PtRu in P4/mmm, No. 123 by PBEsol -> lowest q = 0 optical phonon frequency ν_opt (minus sign if imaginary) 162.4 cm⁻¹
ordered Hg0.5Zn0.5Se0.5S0.5 in Cc, No. 9, under uniaxial strain of -1.2% in the [010] direction by HSE06 -> lowest q = 0 optical phonon frequency ν_opt (minus sign if imaginary) 36.42 cm⁻¹
CuIn in P6_3/mmc, No. 194 by HSE06 -> calculated E_gap 0.0 eV
GaNaSn in P6_3/mmc, No. 194 by PBEsol -> elastic stiffness c33 19.86 GPa, elastic stiffness c44 8.27 GPa, ν_H 0.223, longitudinal acoustic velocity (polycrystalline average) 3.393 km s⁻¹, transverse sound velocity v_t of the polycrystalline aggregate 2.026 km s⁻¹, Debye temperature from elastic constants 222.3 K
HfPtSe6Sn in R3, No. 146 by PET-OMat-S+D3(BJ) (machine-learned potential) -> bulk modulus K 41 GPa
Pb3SeSn2Te4 in I4mm, No. 107, under uniaxial strain of -1.2% in the [100] direction by LDA -> volume 30 A^3/atom
ordered In0.4Ga0.4Al0.2As in Imm2, No. 44 by GW (G0W0@HSE06) -> calculated lowest direct band-gap energy E_dir 1.355 eV
AgBr4CoCu in I-4, No. 82, under uniaxial strain of -1.5% in the [110] direction by HSE06 -> volume 29 A^3/atom
wurtzite Si0.5Ge0.5 in P6_3mc, No. 186, under 2 GPa pressure by HSE06 -> calculated E_gap 0.9 eV [experiment: Si0.5Ge0.5 (alloy, amorphous): optical gap = 1.43 eV (film, hydrogenated a-Si,Ge:H, about 50 at.% Ge, magnetron sputtered, Tauc plot)]
Pd2Pt in P-3m1, No. 164, +1% biaxial strain parallel to (0001) by SCAN -> volume 15 A^3/atom
BiSbSSe2 in P3m1, on the lattice of InSbSSe2 by optPBE-vdW -> lowest q = 0 optical phonon frequency ν_opt (minus sign if imaginary) 47.70 cm⁻¹
AlY2Zn in Fm-3m, No. 225 by LDA (remark: doubtful: it includes the strain energy of another functional's geometry) -> E_form -0.4 eV per atom